[optB88-vdW] PtPBr (space group P3m1), freestanding sheet, number of layers: 3 (remark: doubtful: it includes the strain energy of another functional's geometry): cleavage energy = 0.31 J m-2
[PBE+D3] BiTeCl (bismuth tellurochloride) (space group P63mc), freestanding sheet, number of layers: 2: cleavage energy = 0.31 J m-2
[DFT (LDA)] MoSeTe (space group P63mc), freestanding sheet, number of layers: 4: cleavage energy = 0.31 J m-2
[PBEsol+D3(BJ)] BiSbTe3 (space group R3m), freestanding sheet, number of layers: 2 (remark: doubtful: it includes the strain energy of another functional's geometry): cleavage energy = 0.72 J m-2
[PBE+D3(BJ)] GeP (germanium phosphide) (space group C2/m), freestanding sheet, layer number N = 1: cleavage energy = 0.51 J m-2
[PBE+D3(BJ)] BiSb3Se2Te4 (space group Cm), sheet, 1 layer: cleavage energy = 0.44 J m-2
[r2SCAN+D3(BJ)] hexagonal gallium telluride (space group P63/mmc), freestanding sheet, number of layers: 2: cleavage energy = 0.25 J m-2
[PBE+D3(BJ)] Hf3ZrSe8 (space group P-3m1), sheet, 2 layers: cleavage energy = 0.45 J m-2
[rev-vdW-DF2] SnPtS2Se2 (space group Pm), freestanding sheet, number of layers: 2: cleavage energy = 0.42 J m-2
[optB88-vdW] PtS2 (platinum disulfide) (space group P-3m1), freestanding sheet, layer number N = 1: cleavage energy = 0.46 J m-2
[vdW-DF2] WMoTe4 (space group Pmma), sheet, 1 layer: cleavage energy = 0.26 J m-2
[PET-OMat-S+D3(BJ) (machine-learned potential)] Ga2TeSe (space group P-3m1), sheet, 4 layers: cleavage energy = 0.35 J m-2
[DFT (LDA)] WS2 (tungsten disulfide) (space group P63/mmc), freestanding sheet, number of layers: 2: cleavage energy = 0.20 J m-2
[PET-OMAD-S+D3(BJ) (machine-learned potential)] WMoS2Se2 (space group Cm), sheet, 2 layers: cleavage energy = 0.92 J m-2
[PBE+D3(BJ)] BVCGe (space group R3m), freestanding sheet, layer number N = 1: cleavage energy = 0.66 J m-2
[PET-OMAD-S+D3(BJ) (machine-learned potential)] BiSb3Te6 (space group Cm), freestanding sheet, number of layers: 2: cleavage energy = 0.79 J m-2
[PBEsol+D3(BJ)] Sn2GeSe6 (space group P-31m), sheet, 2 layers: cleavage energy = 0.60 J m-2
[optB88-vdW] epsilon-indium monoselenide, freestanding sheet, layer number N = 1: cleavage energy = 0.31 J m-2
[r2SCAN+D3(BJ)] Hf3S5Se (space group R3), freestanding sheet, layer number N = 1: cleavage energy = 0.32 J m-2
[PBE+D3(BJ)] GaS (gallium(II) sulfide) (space group R-3m), freestanding sheet, layer number N = 1: cleavage energy = 0.29 J m-2
[r2SCAN+rVV10] MoSSe (space group Cm), sheet, 1 layer: cleavage energy = 0.35 J m-2
[PBE+D3(BJ)] SnCuO2 (space group P4mm), sheet, 2 layers: cleavage energy = 0.39 J m-2
[PBE+D3(BJ)] Bi2Te2Se (space group R-3m), sheet, 1 layer: cleavage energy = 0.44 J m-2
[PBE+D3(BJ)] 1T-SnSSe, freestanding sheet, number of layers: 2: cleavage energy = 0.36 J m-2
[PBE+D3(BJ)] α-SnO (space group P4/nmm), sheet, 1 layer: cleavage energy = 0.55 J m-2
[DFT (LDA)] Bi2Te2S (space group R-3m), sheet, 2 layers: cleavage energy = 0.27 J m-2
[rev-vdW-DF2] SnGeSeTe (space group P21/m), sheet, 4 layers (remark: doubtful): cleavage energy = 0.46 J m-2
[rev-vdW-DF2] α-germanium selenide (space group Pnma), freestanding sheet, number of layers: 4: cleavage energy = 0.49 J m-2
[DFT (LDA)] Sb4Se3Te3 (space group Cm), sheet, 2 layers: cleavage energy = 0.32 J m-2
[rev-vdW-DF2] HfSeTe (space group P3m1), freestanding sheet, number of layers: 2 (remark: doubtful: it includes the strain energy of another functional's geometry): cleavage energy = 0.34 J m-2
[PBE+D3(BJ)] SbGaSe2Te (space group R3m), freestanding sheet, number of layers: 2: cleavage energy = 0.50 J m-2
[PBE+D3(BJ)] WSSe (space group P3m1), freestanding sheet, number of layers: 2: cleavage energy = 0.60 J m-2